[PBEsol] TaMo2WAs6 (#8), -1.5% [010] uniaxial strain: first-shell W bond distance (max.) = 2.562 Å, mean ε_trans = 0.572 %
[PBEsol+D3] In3GaS4 (P3m1), on the lattice of In3GaSe4: conduction-band effective mass = 0.15 m0
[PBEsol] HfVSe4 (#7): mean density of states in a window of roughly ±0.4 eV centred on EF = 0.441 states/eV per atom, spin polarization around the Fermi energy = 70.08 %, largest on-site spin moment = 1.316 Bohr magnetons
[PBE] MgCoO2 (P3m1), on the lattice of MgMnO2: C44 = 37.17 GPa, largest on-site spin moment = 2.541 Bohr magnetons
[MACE-MPA-0 (machine-learned potential)] ordered In0.8Ga0.2P0.2Sb0.8 (#8): Debye characteristic temperature from elastic data = 199.3 K
[PW91] ScGe2TaO6 (#225): ΔEf = -2.03 eV/atom
[r2SCAN] ordered PbS0.8Se0.2 (#12): V/N = 27.2 Å3/atom
[revPBE] ordered Ta0.5Nb0.5P (#187), (0001) in-plane biaxial strain of +2.25%, no out-of-plane cell relaxation (remark: doubtful): mean density of states in a window of roughly ±0.2 eV centred on EF = 0.195 states/eV per atom
[r2SCAN] ordered Rb0.5Na0.5LiO (#31), +1.2% [001] uniaxial strain: directional harmonic mean hole mass ⟨1/mh*⟩⁻¹ = 2.187 m0
[rigid-ion Morse (force field)] Ba3Zr2TiO9 (#123): K0 = 175 GPa
[PBEsol] B4N3P (#8), +1.5% (001) biaxial strain: directional harmonic mean hole mass ⟨1/mh*⟩⁻¹ = 0.359 m0, strain energy Es = 6.522 meV per atom, mean biaxial stress (tension positive) = 9.490 GPa
[PBEsol] Y3GaAl4O12 (#146), cell parameters taken from In3GaAl4O12: conduction-band effective mass = 0.49 m0
[HSE06] platinum(IV) sulfide, 2D sheet, strained +2% along both in-plane axes: calculated band gap = 2.54 eV
[PBEsol] CuSn3O4 (P4mm) (remark: doubtful: it includes the strain energy of another functional's geometry): ΔEf = -1.09 eV/atom
[rigid-ion Morse (force field)] Ti2Sn3O10 (#136): frequency of the lowest Γ-point optical mode (negative values denote imaginary frequencies) = 91.20 cm-1
[PBEsol] 2H-aluminium phosphide, pressurized to 1 GPa: static relative permittivity = 10.6; vs observed: AlP (F-43m) at ambient pressure: static permittivity 10.2 (approximate value)